Calculated properties

With ωB97X-D3(BJ), we obtain for gaseous acac (name: the neutral radical of the acetylacetonato ligand) a Hirshfeld charge per CH3 group of 0.07 e, a lowest Hirshfeld charge on any C atom not bonded to H of 0.13 e, a most positive Hirshfeld partial charge on any carbon atom not bound to hydrogen of 0.14 e, a Hirshfeld (stockholder) charge of each O atom of -0.23 e, a Hirshfeld fragment charge q(CH) of 0.08 e and a Hirshfeld spin population of each CH3 fragment of 0.00.
Calculations on gaseous tBu-dad (name: 1,4-di-tert-butyl-1,4-diazabutadiene) with ωB97X-D3(BJ) yield a Hirshfeld charge per CH3 group of 0.02 e, a Hirshfeld charge on each C atom that bears no H of 0.03 e, a Hirshfeld (stockholder) charge of each N atom of -0.17 e and a Hirshfeld charge per CH group of 0.09 e.